Simulation summary

1T-titanium disulfide / r²SCAN+rVV10 / theoretical occupied-unoccupied gap: 0.132 eV
Bi2Sb2Se3Te3 (space group C2/m), neutral Te_Bi, calculated in a cell of 30 atoms / rVV10 / theoretical occupied-unoccupied gap: 0.000 eV
Ge4Se3SnTe2 (space group Cm), neutral Te_Ge (site 4 of 4), calculated in a cell of 30 atoms / AM05 / theoretical occupied-unoccupied gap: 0.000 eV
Cs2NaFeBr6 (space group I4/mmm), neutral Na interstitial, 30-atom cell / HSE06 (remark: not the ground state) / theoretical occupied-unoccupied gap: 0.876 eV / total magnetic moment per cell: 14 Bohr magnetons / highest spin moment of any atom: 4.114 Bohr magnetons
Al2AsSb (space group I-42d), Pb_Al, 1 of 20 replaced / LMBJ (remark: doubtful: a missing or small moment may come from starting with too little spin, or none) / theoretical occupied-unoccupied gap: 0.000 eV
Ge3Si3Sn4 (space group Cm), neutral V_Sn (next to 4 Ge), calculated in a cell of 30 atoms / r2SCAN / theoretical occupied-unoccupied gap: 0.000 eV
Ga3AlAs3Sb (space group R3m) / LDA / theoretical occupied-unoccupied gap: 0.000 eV
Ba2Cd2As3 (space group C2/m) / N12 / theoretical occupied-unoccupied gap: 0.019 eV